First-principles data

compound, symmetry, system, method, remark, formation energy per atom [eV per atom]
AlB₅N₅P, "P3m1, trigonal", -, LDA, doubtful: it includes the strain energy of another functional's geometry, -0.73
PtV₂P₂Br₂, "C2/m, monoclinic", -, PBE, -, -0.61
CdZn3S2Te2, Amm2, Ima2 order, PET-MAD-S 1.6 (machine-learned potential), -, -0.71
PbTi₂SnO₆, "P4mm, tetragonal", -, WC, -, -2.35
D022 HfAl3, I4/mmm, -, LAK, -, -0.40
ordered Al₀.₅Ga₀.₅As, "P1, triclinic", -, PET-MAD-S 1.6 (machine-learned potential), -, -0.52
HfZrSe₃O₃, "Pm, monoclinic", -, PBE+D3(BJ), -, -1.60
Nb₄N₅, "I4/m, tetragonal", -, PET-OMat-S (machine-learned potential), -, -1.00
SnCSi2Te8, P3m1, -, rev-vdW-DF2, -, 0.74
LaY₂AlO₆, "Pmn2₁, orthorhombic", -, r2SCAN, -, -3.52
AuGaF₄, "Cmmm, orthorhombic", -, PBE+D3(BJ), -, -1.71
CoFe, "P-6m2, hexagonal", -, PBEsol, -, 0.12
PdRu, P4/mmm, -, PBEsol, -, 0.26
CuBiNH, "R3m, rhombohedral", -, LDA, -, 0.64
HfW₂N₃, "P-3m1, trigonal", -, PBEsol, -, -0.61
PbGe₂Se₃, "P-3m1, trigonal", -, PBEsol, -, -0.33